Compound  System  Method  Remark  Result
trimethylindium molecule adsorbed on the bare (110) surface of InAs  molecular adsorption, coverage 0.64 nm⁻²  r2SCAN+rVV10  partly dissociated, with a bond stretched by over 18%; at best metastable, as a reacted form is lower in r2SCAN+rVV10  Q_Bader(adsorbate), net 0.01 e; change in vacuum level on adsorption -0.39 eV
bare monoclinic-phase HfO2 (-111) substrate  N atom (bonded to 3 F, and to Hf of the surface) of intact adsorbed NF3, surface coverage 0.76 nm⁻²  HSE06 ΔSCF on r2SCAN+rVV10 geometries  not checked against measurements; at best metastable, as a reacted form is lower; less sure, as electrons probably drifted into a level that the hole pulls down  N 1s binding energy shift relative to N bonded to 3 F in gas-phase NF3 -1.04 eV
Si0.5Ge0.5(100)-p(2×2) (clean, buckled dimers)  one impact of a neutral 5 eV H atom, impacting along the normal, in-plane distances 0.80 Å from the uppermost Ge and 1.81 Å from an Ge 1.5 Å below the top, at 0 K, when the force on the projectile peaks  HSE06 on r2SCAN geometries  not checked against measurements; one trajectory, not a mean  potential energy U, with U = 0 for the slab at rest and the projectile infinitely far away 2.58 eV
monolayer MoS2  one impact of a neutral 25 eV Xe atom, normal incidence, aimed 0.1 Å from the highest Mo atom, path passing 1.77 Å from one top S and 1.80 Å from another, slab at 0 K, depth below the host's highest atom (negative above)  r2SCAN molecular dynamics  one trajectory, not a mean  projectile depth position (t = 1.3 fs) -3.72 Å; projectile depth position (t = 11.6 fs) -3.10 Å; projectile depth position (t = 22.4 fs) -2.45 Å; projectile depth position (t = 33.5 fs) -1.80 Å; projectile depth position (t = 46.4 fs) -1.17 Å; projectile depth position (t = 69.2 fs) -0.48 Å